Computed values

| formula | system | theory | remark | ΔETS relative to the clean surface (gas-phase reference for both) [eV] |
|---|---|---|---|---|
| decomposition Mo((CH3)3CN)2(N(CH3)2)2(a) → Mo((CH3)3CN)2(N(CH3)2)(a) + N(CH3)2(a) on pre-covered Mo(110), 5.7 CH3 nm⁻² | 1.75 nm² cell | r2SCAN+rVV10//rev-vdW-DF2 | the same calculation in rev-vdW-DF2 missed its lab check on clean surfaces' barriers; the saddle has no imaginary mode on a rigid slab; getting through the layer probably has a higher barrier; it binds differently on the clean surface | 3.76 |
| reaction Rh(C2H4)2(Cp)* + H* → Rh(C2H4)2* + CpH* on Rh(111) precovered with 12.7 H per nm² | 1.57 nm² cell | rev-vdW-DF2 | this method missed its lab check on clean surfaces' barriers; the barrier may be too high, as the path starts above the reactants' lowest state; only an estimate, as no saddle converged; the clean surface's cell may differ in width; the clean surface's value is doubtful | 1.58 |
| reaction Ru(dmpd)2* → Ru(CH3C(CH)CHC(CH2)CH3)(dmpd)* + H* on Ru(0001) precovered with 10.1 H per nm² | 1.59 nm² cell, dmpd: 2,4-dimethylpentadienyl | RPBE//rev-vdW-DF2 | the search may have missed a lower arrangement of the layer | 0.40 |
| formation of 2 NH2* from N2H4* on Ir(211) with acac preadsorbed at an areal density of 1.6 nm⁻² | 1.82 nm² cell, acac: acetylacetonate | rev-vdW-DF2 | this method missed its lab check on clean surfaces' barriers; the layer has a lower arrangement that the search missed; the layer rearranges into a higher form than its reference, and a lower one may exist; the search may have missed a lower arrangement of the layer; the clean surface's cell may differ in width | 0.07 |